| compound | symmetry | case | functional | remark | formation energy at +2% (001) biaxial strain relative to the unstrained crystal, charge state +1, Fermi level at the valence band maximum [meV] |
|---|---|---|---|---|---|
| 4H-SiC | P63mc, hexagonal | substitutional titanium impurity at the silicon site adjacent to a nitrogen interstitial, minimum-energy configuration at every charge state | HSE | the spin is unsure; a charge isn't stable at this strain; not checked against measurements | -322 |